Calculated properties

Calculations on hexagonal TiCo6Ge6 in P6/mmm, #191 with r²SCAN yield a density of states within about 0.4 eV of the Fermi level of 0.631 states/eV per atom.

With GGA-PBEsol, we obtain for tetragonal CaCuCl4 in I4/mcm, #140 (remark: doubtful: two programs disagree under PBEsol) a density of states within about 0.4 eV of the Fermi level of 0.257 states/eV per atom.

Calculations on Ti6Al3C2N in P6322 (+1.5% biaxial strain in the (0001) plane) with GGA-PBEsol yield a density of states within about 0.4 eV of the Fermi level of 0.383 states/eV per atom, an energy relative to the unstrained cell of 5.904 meV/atom and a mean in-plane stress, positive in tension of 4.971 GPa.

With r²SCAN, we obtain for Sc2Co9Ga in P4/mmm a density of states within about 0.4 eV of the Fermi level of 0.682 states/eV per atom, a spin polarisation near the Fermi level of -71.31 %, an elastic constant C11 of 147.5 GPa, an elastic constant C12 of 105.6 GPa, an elastic constant C13 of 151.4 GPa and an elastic constant C33 of 170.4 GPa.

With SOGGA, we obtain for cubic Zn3CdIr4Rh4Al4 in P-43m, #215 (remark: doubtful) a density of states within about 0.4 eV of the Fermi level of 0.336 states/eV per atom.

Calculations on CaSn2Cd3O6 in P4mm with r²SCAN yield a density of states within about 0.4 eV of the Fermi level of 0.123 states/eV per atom.

With LDA (VWN), we obtain for tetragonal Ir6CoSi7 in P4/mmm, #123 a density of states within about 0.4 eV of the Fermi level of 0.507 states/eV per atom.

With BEEF-vdW, we obtain for orthorhombic Ga5N3Se3 in Pmm2, #25 a density of states within about 0.4 eV of the Fermi level of 0.074 states/eV per atom.

Calculations on tetragonal MnPt9Au2 in P4/mmm, #123 (under biaxial strain of -0.75% in the (100) plane) with GGA-PBEsol yield a density of states within about 0.4 eV of the Fermi level of 0.974 states/eV per atom, a spin polarisation near the Fermi level of 8.42 %, a largest spin moment on one atom of 3.650 μB, an energy relative to the unstrained cell of 1.354 meV/atom and a mean in-plane stress, positive in tension of -1.920 GPa.

Calculations on trigonal Zr2Ni12Si7 in P-3, #147 with LDA yield a density of states within about 0.4 eV of the Fermi level of 0.535 states/eV per atom.

With rev-vdW-DF2, we obtain for monoclinic HfVSe3Te in Pm, #6 (spins antiparallel between neighbouring (001) planes) a density of states within about 0.4 eV of the Fermi level of 0.594 states/eV per atom, a spin polarisation near the Fermi level of 5.05 %, a largest spin moment on one atom of 1.313 μB and an energy relative to the ferromagnetic start of 38.61 meV per V atom.

With r2SCAN+D3(BJ), we obtain for orthorhombic Sn2CdS3 in Cmmm, #65 (ordered, space group Cmmm) a density of states within about 0.4 eV of the Fermi level of 0.117 states/eV per atom and an energy relative to the I4/mmm order of 13.83 meV/atom.

Calculations on trigonal LaFeN2 in P3121, #152 with OFR2 yield a density of states within about 0.4 eV of the Fermi level of 0.593 states/eV per atom, a spin polarisation near the Fermi level of -6.52 % and a largest spin moment on one atom of 1.314 μB.

With LDA, we obtain for monoclinic Mo3ReS6Te2 in Cm, #8 (at 6 gigapascals) a density of states within about 0.4 eV of the Fermi level of 0.249 states/eV per atom.

With LDA, we obtain for MgCd3Se4 in P21/m (on the lattice of MgCd3S4) a density of states within about 0.4 eV of the Fermi level of 0.211 states/eV per atom.

Calculations on Co2Cu2Ni in P1 with r²SCAN yield a density of states within about 0.4 eV of the Fermi level of 0.731 states/eV per atom, a spin polarisation near the Fermi level of -62.39 %, a largest spin moment on one atom of 2.015 μB and an energy relative to the C2/m order of 1.060 meV/atom.

Calculations on triclinic Sc2Al3SiGe in P-1, #2 (under biaxial strain of +4.5% in the (001) plane) with HSE03 yield a density of states within about 0.4 eV of the Fermi level of 0.286 states/eV per atom.

With WC, we obtain for trigonal NbMoSi2C4 in P3m1, #156 (P3m1 configuration, 40% heteroatomic pairs) a density of states within about 0.4 eV of the Fermi level of 0.471 states/eV per atom.

With HSE06, we obtain for triclinic Ti4NbW3Cu4 in P-1, #2 (at 5 gigapascals) a density of states within about 0.4 eV of the Fermi level of 0.494 states/eV per atom.

With rev-vdW-DF2, we obtain for tetragonal CoCuO4 in I41md, #109 (same cell size and shape as IrCuO4) a density of states within about 0.4 eV of the Fermi level of 0.766 states/eV per atom, a spin polarisation near the Fermi level of -34.48 % and a largest spin moment on one atom of 0.921 μB.

Calculations on orthorhombic TiWRu3Co2Ni in I212121, #24 (at 8 gigapascals) with r²SCAN yield a density of states within about 0.4 eV of the Fermi level of 0.892 states/eV per atom.

With LDA, we obtain for TaS2 in Pa-3 a density of states within about 0.4 eV of the Fermi level of 0.821 states/eV per atom and an energy relative to the P42/mnm structure of 241.6 meV/atom.

With v2-sregTM, we obtain for hexagonal Hf5Ge3 in P63/mcm, #193 (under biaxial strain of -1.5% in the (0001) plane) a density of states within about 0.4 eV of the Fermi level of 0.507 states/eV per atom.

With r²SCAN, we obtain for AgPtB in P-3m1 (remark: doubtful: the cells may differ in a second way, such as a distortion that only some of them made, so their differences needn't come from the stated change) a density of states within about 0.4 eV of the Fermi level of 0.369 states/eV per atom.

Calculations on trigonal Pt3Pb3Se5Te in P3m1, #156 with HSE06 yield a density of states within about 0.4 eV of the Fermi level of 0.348 states/eV per atom.

With GGA-PBEsol, we obtain for trigonal Ni5AgIn9 in P31m, #157 a density of states within about 0.4 eV of the Fermi level of 0.304 states/eV per atom, a shear modulus (Hill average) of 49.51 GPa, a Young's modulus (Hill average) of 128.3 GPa, an elastic constant C11 of 162.3 GPa, an elastic constant C12 of 84.92 GPa and an elastic constant C13 of 59.71 GPa.

With vdW-DF-C09, we obtain for trigonal Co6NiTa2Si2 in P3m1, #156 a density of states within about 0.4 eV of the Fermi level of 0.919 states/eV per atom.

Calculations on tetragonal Fe5B2Si in I4/mcm, #140 with MS-B86bl yield a density of states within about 0.4 eV of the Fermi level of 0.639 states/eV per atom, a spin polarisation near the Fermi level of -34.08 % and a largest spin moment on one atom of 2.277 μB.

Calculations on monoclinic Y6As5S in C2/m, #12 (under biaxial strain of +2% in the (001) plane) with r²SCAN yield a density of states within about 0.4 eV of the Fermi level of 0.168 states/eV per atom, an energy relative to the unstrained cell of 9.141 meV/atom and a mean in-plane stress, positive in tension of 3.022 GPa.

With r²SCAN, we obtain for cubic Co2AlSi in Fm-3m, #225 (spins antiparallel between neighbouring (110) planes) a density of states within about 0.4 eV of the Fermi level of 0.619 states/eV per atom, a largest spin moment on one atom of 0.551 μB and an energy relative to the ferromagnetic start of 133.3 meV per Co atom.

With GGA-PBEsol, we obtain for cubic Rh4Ni3PtGe4 in P-43m, #215 (at 12 gigapascals) a density of states within about 0.4 eV of the Fermi level of 0.421 states/eV per atom.

With BEEF-vdW, we obtain for SrCaNb2O6 in Pmn21 (+0.75% uniaxial strain along [010]) a density of states within about 0.4 eV of the Fermi level of 0.315 states/eV per atom.